wolframite-type ScTaO4 (P2/c), +1% strain applied along the [100] axis
functional: DFT (r2SCAN)
volume: 11.7 Å³/atom

AuBi (Cmcm)
functional: vdW-DF
volume: 28.8 Å³/atom

GaAl2As2Sb (Imm2), under biaxial strain of +3.6% in the (010) plane
functional: DFT (PBEsol)
volume: 26.1 Å³/atom

W5Mo4 (I4/mmm), under biaxial strain of -3% in the (100) plane
functional: DFT (PBEsol)
lowest optical phonon at the zone centre (negative if imaginary): 117.7 cm⁻¹

Sc6TeS12 (R-3)
functional: hybrid DFT (HSE06)
remark: doubtful
calculated band gap: 0.44 eV

W (Pm-3n)
functional: DFT (r2SCAN)
density of states within about 0.4 eV of the Fermi level: 0.384 states/eV per atom

HgInSbSe (R3m)
functional: DFT-LDA
volume: 30.7 Å³/atom

Na3AlAs2 (Ibam)
functional: DFT-LDA
formation energy: -0.52 eV/atom

PCl3 (P-1)
functional: HSE06+D3(BJ)
bulk modulus: 7 GPa

Cu2ZnSnS4 (I-4), +3.6% biaxial strain in the (001) plane
functional: r2SCAN+SOC
energy relative to the unstrained cell: 12.87 meV/atom
mean in-plane stress, positive in tension: 2.807 GPa

Ba2IrZnN (P4/mmm)
functional: DFT (PBEsol)
elastic constant C33: 316.4 GPa
elastic constant C44: 22.95 GPa
Poisson's ratio (Hill average): 0.298
longitudinal speed of sound in a polycrystal: 3.803 km/s
transverse speed of sound in a polycrystal: 2.041 km/s
elastic Debye temperature: 234.0 K

Rh2PdZn3 (P4/mmm), under 8 GPa
functional: PET-OMAD-S (machine-learned potential)
remark: without LO-TO splitting
highest zone-center phonon: 247 cm-1